HSE06 predicts that Ca3La2Si4B4O20 (P-1) has a computed band gap of 6.76 eV.

r2SCAN gives Mn₂TiTe₄ (#62) a volume of 26.2 Å³ per atom.

r2SCAN+rVV10 gives the (112) surface of NdScNi (#62) (without spin polarization) a surface energy of 1.32 J/m².

r2SCAN gives Hf₉AlSi₄ (#69) a computed band gap of 0.00 eV.

r2SCAN gives TcAl2 (I4/mmm) a largest atomic moment of 0.51 μB, a magnetisation of 0.22 T, a size of the spin polarisation at Fermi level of 50 % and a lead of parallel spins over the best other order of 4 meV per magnetic atom.

r2SCAN+rVV10 predicts that a neutral vacancy on the tellurium sublattice (VTe) in K₂HgTe (#225) (tellurium chemical potential at its upper limit) has a defect formation energy of 3.70 eV.

r2SCAN predicts that CoB (#62) has a computed band gap of 0.00 eV. Experimentally, it has a band gap of 0 eV (a metal, no gap).

HSE06 predicts that Cr₂Mo₃O₁₂ (#60) has a computed least direct gap of 4.14 eV.